{"formula": "amorphous HfO2 with 6.7 OH/nm²", "case": "(cyclopentadienyl)tris(dimethylamido)hafnium adsorbed on a full inhibitor layer of 1-octanethiol (bound by OctSH + OH* → C8H17S* + H2O; 4.2 per nm²), 1.19 nm² cell, gas at 10 Pa", "xc": "transition-state theory on rev-vdW-DF2//r2SCAN+rVV10", "remark": "not checked against measurements; one patch of a glass that a learned potential made; with estimated vibrations", "log₁₀ of the equilibrium fractional surface coverage of the undissociated molecule at 250 °C, reactions excluded": -10.0}